At the DFT (PBEsol) level, Pb-doped anatase TiO2 with 1 Pb substituting for Ti and 1 oxygen vacancy per 8 formula units (lowest-energy configuration found, zero stress) (remark: the same calculation in r2SCAN+rVV10 missed its lab check; the rutile cell is partly reconstructed; the anatase cell is partly reconstructed; these methods wrongly put other TiO2 phases below rutile) shows an energy relative to rutile of -42.7 meV per formula unit.
According to r2SCAN+rVV10, α-PbO2-type TiO2 with 2 Al for Ti and 2 Ta for Ti in 8 formula units (lowest arrangement found, stress-free) (remark: this method missed its lab check; these methods wrongly put other TiO2 phases below rutile; the α-PbO2-type cell's phonons weren't tested) has an energy relative to rutile of -61.4 meV per formula unit.
At the DFT (PBEsol) level, (Zn, W) co-doped TiO2 in the α-PbO2 structure (1 Zn and 1 W on Ti sites per 8 f.u.) (lowest-energy configuration found, zero stress) (remark: the same calculation in r2SCAN+rVV10 missed its lab check; these methods wrongly put other TiO2 phases below rutile; the α-PbO2-type cell's phonons weren't tested) shows an energy relative to rutile of -22.7 meV per formula unit.
According to HSE06 on r2SCAN+rVV10 geometries, α-PbO2-type TiO2 with 2 Ge for Ti in 8 formula units (one quasi-random cell, stress-free) (remark: the same calculation in r2SCAN+rVV10 missed its lab check; these methods wrongly put other TiO2 phases below rutile; the α-PbO2-type cell's phonons weren't tested) has an energy relative to rutile of -10.5 meV per formula unit.
According to DFT (PBEsol), (Be, Sb) co-doped TiO2 in the α-PbO2 structure (1 Be and 2 Sb on Ti sites per 8 f.u.) (lowest-energy configuration found, zero stress) (remark: the same calculation in r2SCAN+rVV10 missed its lab check; the rutile cell is partly reconstructed; the α-PbO2-type cell is partly reconstructed; these methods wrongly put other TiO2 phases below rutile; the α-PbO2-type cell's phonons weren't tested) has an energy relative to rutile of 6.7 meV per formula unit.
At the r2SCAN+rVV10 level, Ba-doped anatase TiO2 with 1 Ba substituting for Ti and 1 oxygen vacancy per 12 formula units (lowest-energy configuration found, zero stress) (remark: this method missed its lab check; the rutile cell is probably only metastable; the rutile cell is partly reconstructed; the rutile cell can't hold a distortion that may lower it; the anatase cell is partly reconstructed; these methods wrongly put other TiO2 phases below rutile) shows an energy relative to rutile of -125.7 meV per formula unit.
According to r2SCAN+rVV10, Ba-doped anatase TiO2 with 1 Ba substituting for Ti and 1 oxygen vacancy per 8 formula units (lowest-energy configuration found, zero stress) (remark: this method missed its lab check; the rutile cell is partly reconstructed; the anatase cell is probably only metastable; the anatase cell is partly reconstructed; these methods wrongly put other TiO2 phases below rutile) has an energy relative to rutile of -97.4 meV per formula unit.
At the HSE06 on r2SCAN+rVV10 geometries level, (La, W) co-doped TiO2 in the α-PbO2 structure (2 La and 1 W on Ti sites per 8 f.u.) (lowest-energy configuration found, zero stress) (remark: the same calculation in r2SCAN+rVV10 missed its lab check; the rutile cell is partly reconstructed; the α-PbO2-type cell is partly reconstructed; these methods wrongly put other TiO2 phases below rutile; the α-PbO2-type cell's phonons weren't tested) shows an energy relative to rutile of -163.4 meV per formula unit.